DFT results

- amorphous SiO2 with 4.1 OH per nm², MoOF4 adsorbed on a full inhibitor layer of acetic acid (bound by AcOH + OH* → C2H3O2* + H2O; 3.4 per nm²), less one molecule per cell,, 1.45 nm² cell: transition-state theory on r²SCAN+rVV10 (remark: not checked against measurements; one patch of a glass that a learned potential made; the slab has a lower form; with estimated vibrations) Arrhenius E_des for intact molecular desorption at 400 °C 1.08 eV, lg(A/s⁻¹) for desorption of the undissociated molecule, T = 400 °C 17.9, log10 of the molecular desorption rate constant in s⁻¹ at 250 °C 7.5, log10 of the molecular desorption rate constant in s⁻¹ at 400 °C 9.8, log10 of the molecular desorption rate constant in s⁻¹ at 550 °C 11.3